Computed values

Q: What does r²SCAN+rVV10 give for Sn3In2Mg3As8 (space group P-42m, No. 111)?
A: The shear modulus is 25 GPa and the Young's modulus is 65 GPa.

Task: estimate the DFT-LDA result for MnP-type WP (space group Pnma).
Answer: shear modulus 134 GPa and Young's modulus 341 GPa

Q: What does r²SCAN+rVV10 give for Sc8Ba15Li8KSi16 (space group P1, No. 1)?
A: The shear modulus is 20 GPa and the Young's modulus is 51 GPa.

Q: What does r2SCAN meta-GGA give for InPd2Mg2 (space group P4/mbm, No. 127)?
A: The shear modulus is 27 GPa and the Young's modulus is 72 GPa.

Task: estimate the r2SCAN meta-GGA result for Re2Cu5O10 (space group P-1, No. 2).
Answer: shear modulus 11 GPa and Young's modulus 29 GPa

Q: What does r2SCAN meta-GGA give for ordered Cs1.5K0.5LiPO4 (space group P1, No. 1)?
A: The shear modulus is 24 GPa and the Young's modulus is 63 GPa.

Task: estimate the r2SCAN meta-GGA result for MgCdTe2 (space group P-4m2).
Answer: shear modulus 14 GPa and Young's modulus 37 GPa

Q: What does r2SCAN meta-GGA give for Y4SrO6 (space group Cmcm, No. 63)?
A: The shear modulus is 67 GPa and the Young's modulus is 172 GPa.

Q: What does r2SCAN meta-GGA give for AgBO2 (space group Cc, No. 9)?
A: The shear modulus is 11 GPa and the Young's modulus is 29 GPa.

Q: What does r2SCAN meta-GGA give for Ga3Cu2RbO6 (space group R-3m, No. 166)?
A: The shear modulus is 63 GPa and the Young's modulus is 167 GPa.

Q: What does r2SCAN meta-GGA give for GaMn2O6 (space group Pbcn, No. 60)?
A: The shear modulus is 117 GPa and the Young's modulus is 297 GPa.

Task: estimate the r²SCAN+rVV10 result for AsP3 (space group P2_1/m, No. 11).
Answer: shear modulus 22 GPa and Young's modulus 54 GPa

Task: estimate the r2SCAN meta-GGA result for ThBaS3 (space group Pnma, No. 62).
Answer: shear modulus 35 GPa and Young's modulus 89 GPa

Task: estimate the r2SCAN meta-GGA result for GeSi2O6 (space group C2, No. 5).
Answer: shear modulus 38 GPa and Young's modulus 88 GPa

Q: What does r2SCAN meta-GGA give for SnIn2Ti3 (space group P4/mmm, No. 123)?
A: The shear modulus is 53 GPa and the Young's modulus is 134 GPa.

Task: estimate the r2SCAN meta-GGA result for Al2MnZrScSi (space group Cmc2_1, No. 36).
Answer: shear modulus 84 GPa and Young's modulus 201 GPa

Task: estimate the r2SCAN meta-GGA result for ordered Hf0.5Zr0.5SiO4 (space group I-4m2, No. 119).
Answer: shear modulus 110 GPa and Young's modulus 286 GPa

Q: What does r²SCAN+rVV10 give for ordered W0.5Mo0.5O3 (space group P-6, No. 174)?
A: The shear modulus is 32 GPa and the Young's modulus is 78 GPa.

Task: estimate the r2SCAN meta-GGA result for Ti7Sc8N14 (space group C2/m, No. 12).
Answer: shear modulus 171 GPa and Young's modulus 410 GPa

Q: What does r²SCAN+rVV10 give for Cs2GeTeS2 (space group C2/m)?
A: The shear modulus is 7 GPa and the Young's modulus is 17 GPa.

Q: What does r2SCAN meta-GGA give for Nb2Zr4C5As (space group P6_3/mmc, No. 194)?
A: The shear modulus is 155 GPa and the Young's modulus is 379 GPa.

Task: estimate the r2SCAN meta-GGA result for ReCaO4 (space group P2_1/c, No. 14).
Answer: shear modulus 43 GPa and Young's modulus 111 GPa

Task: estimate the r²SCAN+rVV10 result for ScSeBr (space group Pmmn, No. 59).
Answer: shear modulus 21 GPa and Young's modulus 50 GPa

Task: estimate the r2SCAN meta-GGA result for Mn2Pd (space group Immm).
Answer: shear modulus 56 GPa and Young's modulus 144 GPa